{"compound": "Li₁₅Ge₄", "space_group": "I4̄3d, #220", "method": "DFT-r2SCAN", "shear modulus [GPa]": 20.4, "Young's modulus [GPa]": 49.6, "Poisson ratio": 0.22, "density [g/cm³]": 2.15, "hydrostatic bulk modulus [GPa]": 29.3, "universal anisotropy index": 0.77}
{"compound": "BaCa2Ag2", "space_group": "I4/mmm", "method": "DFT-r2SCAN", "colour CIELAB (L*)": 88, "colour CIELAB (a*)": -1, "colour CIELAB (b*)": 9, "colour CIELAB (C*)": 9}